compound; system; functional; remark; result
wurtzite Al0.67Sc0.33N with Y on 16.7% of the cation sites; stress-free, one quasi-random Al24Sc16Y8N48 cell; r2SCAN+rVV10; -; "ECN of N 3.6; d_mean(N), bond length 1.994 Å"
gaseous Fe(chd)(CO)2; name: dicarbonyl(1,3-cyclohexadiene)iron; ωB97M-V//ωB97X-D3(BJ); a ground state's spin is unsure; 2S+1 (ground state) 1